Within rev-vdW-DF2, the band of the bend of CH bonded to two C and Ru (the 2nd highest in wavenumber of 5 such; one mode per cell) at the reacting site before the step O-Ru(C5H5)* + H2O → O-Ru(OH)* + CpH (earlier: RuCp2 binds at O-H and loses Cp as CpH) on OH-terminated α-cristobalite SiO2(101) with 4.9 single Si-OH groups per nm² (cell covering 1.6 square nanometres) (remark: not checked against measurements) is found to have an infrared intensity (per cell, field normal to the surface) of 0.0 km/mol.